Co<sub>2</sub>Ni<sub>9</sub>Rh [P4/mmm, #123] by r²SCAN => net magnetic moment μ 0.93 μB per atom
Fe<sub>2</sub>O<sub>9</sub>RuSr<sub>3</sub> [P-3m1, #164], (11-20)-plane biaxial strain: +1% by HSE => net magnetic moment μ 0.80 μB per atom
Co<sub>8</sub>Ir<sub>2</sub>NiRh [C2, #5] by GGA-PBEsol => net magnetic moment μ 1.14 μB per atom
BaCuEr<sub>2</sub>O<sub>5</sub> [Immm, #71] by r²SCAN => net magnetic moment μ 0.68 μB per atom
Fe<sub>6</sub>GeTl [P4/mmm, #123] by r²SCAN => net magnetic moment μ 1.95 μB per atom
Co<sub>6</sub>NiSi<sub>2</sub>Sn<sub>2</sub> [P3m1, #156], in the Co<sub>6</sub>NiGe<sub>2</sub>Si<sub>2</sub> lattice by HSE => net magnetic moment μ 0.68 μB per atom
Mn<sub>2</sub>Nb<sub>5</sub> [I4/mmm, #139] by GGA-PBEsol => net magnetic moment μ 0.16 μB per atom
Co<sub>2</sub>Fe<sub>5</sub>Sn [I4/mmm, #139] by r²SCAN => net magnetic moment μ 2.21 μB per atom